Simulation summary

SG4 predicts that Ti3In [P4/mmm] has a calculated band gap of 0.00 eV.
HSE06 hybrid DFT gives Hf$_6$HgBiPb [#174] an energy of formation of -0.13 eV/atom.
HSE06 hybrid DFT gives Ba$_2$AuO$_2$I(11$\bar{2}$0) [#166] (thickness t = 10.8 Å) an ionization energy of 4.67 eV.
r2SCAN meta-GGA gives Ag on the Au site (site 1 of 3) in Ni$_3$Au$_5$ [#65] (sublattice concentration 1/20) a substitution energy of -0.02 eV.